Computed values

r2SCAN+U gives Mn3O16Sn2Ti3 [Cm] a mean Bader basin volume (Mn) of 6.8 Å³, a mean Bader basin volume (Ti) of 6.8 Å³, a mean Bader basin volume (Sn) of 10.1 Å³ and a mean Bader basin volume (O) of 13.4 Å³.
r2SCAN gives IrPtSn2 [Pmma] a mean Bader basin volume (Pt) of 22.2 Å³, a mean Bader basin volume (Ir) of 21.7 Å³ and a mean Bader basin volume (Sn) of 17.8 Å³.
r2SCAN gives RhBiSb [P21/c] a mean Bader basin volume (Rh) of 19.5 Å³, a mean Bader basin volume (Bi) of 25.8 Å³ and a mean Bader basin volume (Sb) of 25.0 Å³.
r2SCAN predicts that La3TiAl8 [R3m] has a mean Bader basin volume (La) of 23.0 Å³, a mean Bader basin volume (Ti) of 16.4 Å³ and a mean Bader basin volume (Al) of 20.9 Å³.
r2SCAN predicts that alpha-AlCl4Cu has a mean Bader basin volume (Cu) of 15.1 Å³, a mean Bader basin volume (Al) of 4.6 Å³ and a mean Bader basin volume (Cl) of 32.0 Å³.
r2SCAN gives Na3LiTc2O6 [C2/m] a mean Bader basin volume (Na) of 7.5 Å³, a mean Bader basin volume (Li) of 3.0 Å³, a mean Bader basin volume (Tc) of 10.8 Å³ and a mean Bader basin volume (O) of 13.5 Å³.
r2SCAN+U gives Cu3ZnCo4O12 [Im-3] a mean Bader basin volume (Cu) of 8.3 Å³, a mean Bader basin volume (Zn) of 9.2 Å³, a mean Bader basin volume (Co) of 6.8 Å³ and a mean Bader basin volume (O) of 9.5 Å³.
r2SCAN predicts that Au3InLa [Cmcm] has a mean Bader basin volume (La) of 21.7 Å³, a mean Bader basin volume (Au) of 25.1 Å³ and a mean Bader basin volume (In) of 19.1 Å³.
r2SCAN gives CoLa4Mg [F-43m] a mean Bader basin volume (La) of 30.7 Å³, a mean Bader basin volume (Mg) of 28.9 Å³ and a mean Bader basin volume (Co) of 25.1 Å³.
r2SCAN+rVV10 predicts that C20H14S2 [P2_1/c] has a mean Bader basin volume (C) of 10.2 Å³, a mean Bader basin volume (H) of 6.4 Å³ and a mean Bader basin volume (S) of 28.0 Å³.
r2SCAN predicts that As5Ni6Zr3 [Pmmn] has a mean Bader basin volume (Zr) of 14.0 Å³, a mean Bader basin volume (Ni) of 12.1 Å³ and a mean Bader basin volume (As) of 17.7 Å³.
r2SCAN predicts that Ag2O7Ru2 [Fd-3m] has a mean Bader basin volume (Ag) of 15.3 Å³, a mean Bader basin volume (Ru) of 9.6 Å³ and a mean Bader basin volume (O) of 11.2 Å³.